{"formula": "tantalum phosphide", "sg": "I41md", "case": "freestanding 0.57 nm thick membrane with (001) surface orientation, made, 4-atomic-layer asymmetric slab, ordered Cl adsorption on the Ta-terminated top side at 9 × 10¹⁴ atoms/cm², 300 K, conduction along the high-conductance in-plane <100> axis", "xc": "PBEsol on rescaled r2SCAN geometries", "remark": "not checked against measurements; for the clean film: functionals differ widely on its moments", "ballistic conductance relative to the clean film along the same crystal direction": 1.03}
{"formula": "niobium arsenide", "sg": "I41md", "case": "freestanding 0.69 nm thick membrane with (100) surface orientation, made, slab of 4 atomic layers, ordered F adlayer (2.4 atoms/nm²) on the top surface, 300 K, transport along [001]", "xc": "RPBE on rescaled r2SCAN geometries", "remark": "not checked against measurements; a slightly lower magnetic state may exist; for the clean film: a slightly lower magnetic state may exist", "ballistic conductance relative to the clean film along the same crystal direction": 0.812}
{"formula": "copper dialuminide", "sg": "I4/mcm", "case": "freestanding 1.12 nm thick membrane with (101) surface orientation, made, atomic layers: 18, termination: Al on Cu (both surfaces), as-cut outer layer spacing: 0.34 Å, adsorbate: O (ordered, top surface), coverage: 4.3 atoms/nm², temperature: 300 K, current direction: [010]", "xc": "RPBE on rescaled r2SCAN geometries", "remark": "not checked against measurements; for the clean film: partly reconstructed from the ideal cut", "ballistic conductance relative to the clean film along the same crystal direction": 0.847}